Formula	Case	Theory	Remark	ω_harm (intensity-weighted mean) [1/cm]
amorphous SiO2 with 4.1 OH per nm²	band of the bend of OH bonded to Si (the higher in wavenumber of 2 such; 2 modes per cell) at the reacting site before the step O-H* + O-MoCl4* → (O)2MoCl3* + HCl (earlier: MoCl5 binds at O-H and loses Cl as HCl), 1.5 nm² cell	rev-vdW-DF2	such values missed their lab check in r2SCAN+rVV10; one small patch, and a learned potential made the glass	874